At the DFT (r2SCAN) level, the (310) surface of Ti3Al7 intermetallic (C2/m) shows a work function of 4.2 eV.

At the DFT (r2SCAN) level, the (10-10) surface of scandium zinc nitride (Sc2ZnN) (P63/mmc) shows a work function of 2.7 eV.

At the DFT (r2SCAN) level, the (10-10) surface of TaN (P63/mmc) shows a work function of 3.3 eV. In experiments on TaN (phase not stated), the work function is 4.3 eV (film, approximate, gate metal).

At the DFT (r2SCAN) level, the (0001) surface of zirconium tin nitride (Zr5Sn3N) (P63/mcm) shows a work function of 3.3 eV.